1. BiTaO4 (space group P-1): r2SCAN shifted to the HSE06 gap with spin–orbit coupling optical absorption edge at 1 μm⁻¹ (direct transitions only) 4.05 eV, computed absorption edge offset above E_g 0.19 eV, optical absorption edge at 10 μm⁻¹ (direct transitions only) 4.33 eV, direct absorption coefficient at 589 nm 0.00 per μm, limiting efficiency of a 0.5-micrometre-thick solar cell based on the direct absorption spectrum 0.0 %
2. monoclinic ErI2Br (space group C2/m): r2SCAN+rVV10 shifted to the HSE06 gap (remark: 4f levels left out) optical absorption edge at 1 μm⁻¹ (direct transitions only) 4.18 eV, computed absorption edge offset above E_g 0.44 eV, optical absorption edge at 10 μm⁻¹ (direct transitions only) 4.41 eV, direct absorption coefficient at 589 nm 0.00 per μm, limiting efficiency of a 0.5-micrometre-thick solar cell based on the direct absorption spectrum 0.0 %
3. KFe(NO3)(PO4) (space group P-1): r2SCAN+U shifted to the HSE06 gap optical absorption edge at 1 μm⁻¹ (direct transitions only) 4.02 eV, computed absorption edge offset above E_g 0.07 eV, optical absorption edge at 10 μm⁻¹ (direct transitions only) 4.38 eV, direct absorption coefficient at 589 nm 0.00 per μm, limiting efficiency of a 0.5-micrometre-thick solar cell based on the direct absorption spectrum 0.0 %
4. rhombohedral HgGeF6 (space group R-3): r2SCAN shifted to the HSE06 gap optical absorption edge at 1 μm⁻¹ (direct transitions only) 5.65 eV, computed absorption edge offset above E_g 0.74 eV, optical absorption edge at 10 μm⁻¹ (direct transitions only) 6.32 eV, direct absorption coefficient at 589 nm 0.00 per μm, limiting efficiency of a 0.5-micrometre-thick solar cell based on the direct absorption spectrum 0.0 %
5. NpHCl2 (space group P63/mmc): r2SCAN+rVV10 shifted to the HSE06 gap optical absorption edge at 1 μm⁻¹ (direct transitions only) 3.47 eV, computed absorption edge offset above E_g 0.00 eV, optical absorption edge at 10 μm⁻¹ (direct transitions only) 3.49 eV, direct absorption coefficient at 589 nm 0.00 per μm, limiting efficiency of a 0.5-micrometre-thick solar cell based on the direct absorption spectrum 1.4 %
6. CuCmO2 (space group R-3m): r2SCAN shifted to the HSE06 gap optical absorption edge at 1 μm⁻¹ (direct transitions only) 4.02 eV, computed absorption edge offset above E_g 0.29 eV, optical absorption edge at 10 μm⁻¹ (direct transitions only) 4.22 eV, direct absorption coefficient at 589 nm 0.00 per μm, limiting efficiency of a 0.5-micrometre-thick solar cell based on the direct absorption spectrum 0.0 %
7. tetragonal Cs2BaPa2O7 (space group I4/mmm): r2SCAN shifted to the HSE06 gap with spin–orbit coupling optical absorption edge at 1 μm⁻¹ (direct transitions only) 5.04 eV, computed absorption edge offset above E_g 0.57 eV, optical absorption edge at 10 μm⁻¹ (direct transitions only) 5.83 eV, direct absorption coefficient at 589 nm 0.00 per μm, limiting efficiency of a 0.5-micrometre-thick solar cell based on the direct absorption spectrum 0.0 %
8. Cs3CoI5 (space group Pnma): r2SCAN+U+rVV10 shifted to the HSE06 gap optical absorption edge at 1 μm⁻¹ (direct transitions only) 3.41 eV, computed absorption edge offset above E_g 0.13 eV, optical absorption edge at 10 μm⁻¹ (direct transitions only) 3.79 eV, direct absorption coefficient at 589 nm 0.00 per μm, limiting efficiency of a 0.5-micrometre-thick solar cell based on the direct absorption spectrum 1.6 %